First-principles data

According to WC, AuRu4Ta in F-43m, #216 has a calculated VBM–CBM gap of 0.00 eV.